Calculated properties

Compound & System & Theory & Remark & Result \\
\hline
amorphous mixed oxide of indium, gallium and zinc in the atomic proportions 2:3:1 & O atom (bonded to 3 Ga; 3.51 Å from the defect) at interstitial H (charge +1; as a hydroxyl; nearest metals Ga at 2.3 Å, In at 2.6 Å, In at 2.7 Å, In at 2.9 Å and In at 2.9 Å) & r2SCAN meta-GGA & not checked against measurements; a learned potential made the glass; without the cell's charged background, about 0.2 eV higher per unit of positive charge; with the core hole its sign may differ & initial-state contribution to the O 1s binding energy shift from the average over O atoms in the defect-free film 0.75 eV; initial-state ΔBE(O 1s) vs. the same atom without the defect 0.19 eV \\
amorphous mixed oxide of indium, gallium and zinc in the atomic proportions 2:1:3 & O atom (bonded to 3 In and 1 Zn at 1.98 to 2.27 Å), non-defective cell, melt-quench realization 5 & r2SCAN with semicore states & such values missed their lab check; a learned potential made the glass & oxygen-17 quadrupolar coupling C_Q -2.57 MHz \\
adsorbate-free Al(111) surface & ordered monolayer of the carboxylic acid C12H24O2 (R-COOH → RCOO* + ½ H2, R = undecyl), surface density 4.15 molecules per nm², 2 in each cell & rev-vdW-DF2 & not checked against measurements; a thicker slab binds a little more weakly & monolayer formation energy per molecule from the uncoated substrate and the vapor (negative values favorable) -2.62 eV; area-normalized reaction energy with respect to the uncoated substrate and the vapor (negative values favorable) -10.9 eV/nm² \\
zero-bias MIM junction of FE Hf$_{0.5}$Zr$_{0.5}$O$_{2}$(001) (Pca2_1) with W(110) on both sides & 8 cation planes thick, ordered alloy, bcc W strained to fit the film, abrupt single-domain model, polarization counted from cubic fluorite, with Zr in place of all the outermost cations at its top interface, polarized toward the top interface & r2SCAN+rVV10 & the same calculation in HSE06 missed its lab check & electron injection barrier at the electrode from which the polarization points away 1.57 eV; Φ$_{n}$ (P pointing toward the interface) 2.11 eV; depth of the valence-band maximum below the electrode Fermi level (P away from the interface) 3.05 eV; hole barrier Φ$_{h}$ at the interface with positive bound polarization charge 2.51 eV \\